{"compound": "ordered LaNiGe0.5Si0.5", "space_group": "P-6m2", "method": "HSE", "computed bandgap [eV]": 0.00}
{"compound": "sodium lutetium sulfide", "space_group": "R-3m", "system": "biaxially strained by +3% in the (0001) plane, cell otherwise fixed", "method": "HSE", "computed direct gap Eg,dir [eV]": 4.368}